| formula | symmetry | case | method | remark | result |
|---|---|---|---|---|---|
| diffusion of the pair of substitutional Si and a vacancy on Ru sites along the Σ5 (210)[001] symmetric tilt grain boundary in CsCl-type RuAl | - | - | DFT-r2SCAN | not checked against measurements | ΔE_m ([001]) 2.51 eV |
| 180° polarization domain wall on the (010) plane of orthorhombic ZrO₂ (space group No. 29, Pca2_1) | - | unreversed tetragonal pattern, polar layers registered | LDA on r²SCAN+rVV10 geometries | not checked against measurements; may be far too low, as this method favours a form midway through the step | coherent domain-wall motion barrier per step, with O kept in its cation tetrahedron 53.9 mJ/m² |
| zinc-blende ZnSe | F4̄3m | point defect F_Se, off-centre F configuration, q = +1, n_def = 1 × 10^20 cm^-3, phonon–electron scattering omitted | PBEsol (partly with r²SCAN force constants) + T-matrix and Boltzmann transport | the same calculation in r2SCAN missed its lab check on dopants that give free carriers; the defect's scattering is probably a little low; rough, as a distortion around the defect is nearly unstable | lattice thermal conductivity at 300 K with defect scattering from force-constant changes only 8.47 W m⁻¹ K⁻¹ |
| 2H-AlN | - | Mg_Al–V_Al, charge 0, spin 1, about Cs symmetry, nucleus: Al with 4 N at 1.87 to 1.88 Å, 3.81 Å from the atom with the most spin, mean of 2 alike | DD-PBE0 on HSE06 geometries | the ground state is unsure; may be spin-contaminated; the isotropic part lacks core polarization | isotropic component of the aluminum-27 hyperfine interaction -14.1 MHz; ²⁷Al anisotropic hyperfine constant b (A∥ = a + 2b) 0.67 MHz |
| AlMo₃ | Pm3̄n | Ru diffusing by the vacancy mechanism, Mo-site substitutional–vacancy pair, vacancy also on the Mo site | RPBE on r²SCAN geometries | not checked against measurements | solute–vacancy binding energy (positive = attractive) 0.33 eV |
| RhSi | Pnma | Al migration by the vacancy mechanism, on Si's site, paired with a vacancy of Si, axes b < a < c | DFT-r2SCAN | - | Bader charge of Al in the lowest-energy configuration 2.08 e; m_Al, lowest-energy state 0 μB; relaxation volume in the lowest-energy state -2.4 Å3; shortest Al–Rh interatomic distance in the most stable configuration 2.46 Å; shortest Al–Si interatomic distance in the most stable configuration 2.67 Å |
| SiC | P6₃mc | 6H, (0001)[11̄00] shear, all other stress components relaxed | DFT-r2SCAN | not checked against measurements; the crystal gives way abruptly | γ_eng at τ_peak 26.7 % |
| amorphous ternary oxide containing indium and zinc in a mole ratio of 1 to 2 | - | H atom (neighbours Zn at 1.60 Å (which has 3 O), In at 1.82 Å (5 O); nearest O at 2.37 and 2.43 Å) at interstitial H (charge -1; as H on metal; nearest metals Zn at 1.6 Å, In at 1.8 Å, Zn at 2.4 Å, Zn at 2.9 Å and Zn at 3.1 Å) | HSE06 on r²SCAN geometries | such values missed their lab check, which had only other elements; a learned potential made the glass; usually not the lowest form at this charge | ²H quadrupole coupling constant C_Q 0.102 MHz; asymmetry η_Q of the quadrupole coupling tensor 0.11 |